Computed values

Ca2Sb (space group I4/mmm) by vdW-DF2 → energy of formation -0.95 eV/atom
orthorhombic MgSnO$_{2}$ (space group Pmc2$_{1}$, #26) by DFT (PBE) (remark: doubtful: it includes the strain energy of another functional's geometry) → energy of formation -1.73 eV/atom
LiGaSe2 (space group I-42d) by PET-OMat-S (machine-learned potential) → energy of formation -0.92 eV/atom
In2GeSiO7 (space group Cm) by DFT-LDA → energy of formation -2.20 eV/atom
Zn2PCl (space group P-6m2) by DFT (PBEsol) → energy of formation -0.28 eV/atom
Y4O4SeTe (space group C2/m) by PBE+D3(BJ) → energy of formation -3.11 eV/atom
trigonal NbTiAl$_{10}$ (space group P312, #149) by DFT (PBEsol) → energy of formation -0.20 eV/atom
trigonal PtNiSn$_{2}$ (space group P$\bar{3}$m1, #164) by vdW-DF → energy of formation -0.27 eV/atom
orthorhombic Si$_{2}$As$_{2}$O (space group Cmc2$_{1}$, #36) by SevenNet-0+D3(BJ) (machine-learned potential) (remark: doubtful: it relaxed to a cell whose proportions differ from the given one's by over 8%) → energy of formation -0.61 eV/atom
tetragonal TiWAl$_{2}$Co$_{2}$ (space group P$\bar{4}$m2, #115) by PET-OMat-S (machine-learned potential) → energy of formation -0.23 eV/atom
tetragonal GeBi$_{2}$Se$_{2}$Te$_{2}$ (space group I$\bar{4}$m2, #119) by PET-OMat-S (machine-learned potential) → energy of formation -0.11 eV/atom
cubic ZnTiAg$_{2}$ (space group Fm$\bar{3}$m, #225) by DFT (PBE) → energy of formation -0.01 eV/atom